First-principles data

1. 4H-SiC, vacancy on the silicon sublattice adjacent to an oxygen substitutional on carbon (V_Si–O_C), 4H polytype, charge +1, spin 3/2, on the hexagonal site of C and the quasi-cubic site of Si, about Cs symmetry, nucleus: C with 3 Si at 1.84 to 1.85 Å, with the most spin, mean of 3 alike: r²SCAN on HSE06 geometries (remark: a state with opposed spins is lower; not HSE06's ground state; in a test radical the isotropic part was over 25% off the all-electron value) isotropic ¹³C hyperfine coupling constant 51.4 MHz, dipolar ¹³C hyperfine coupling constant T (A∥ = a_iso + 2T) 21.6 MHz